Li2MnTiO4 [I-4m2] was studied in r2SCAN+U, where its number of electrons in occupied 3d states per Mn atom equals 5.2, its centre of gravity of the occupied Mn 3d states with respect to the top of the valence band equals -2.74 eV, its number of electrons in occupied 3d states per Ti atom equals 1.9, its centre of gravity of the occupied Ti 3d states with respect to the top of the valence band equals -5.23 eV, its number of electrons in occupied 2p states per O atom equals 5.1 and its centre of gravity of the occupied O 2p states with respect to the top of the valence band equals -4.32 eV.
rhombohedral Mg2Ti2Pt3 [R3m, no. 160] was studied in r²SCAN, where its number of electrons in occupied 3d states per Ti atom equals 2.9, its mean energy of the filled titanium 3d states measured from the Fermi level equals -2.43 eV, its number of electrons in occupied 5d states per Pt atom equals 9.1 and its mean energy of the filled platinum 5d states measured from the Fermi level equals -4.22 eV.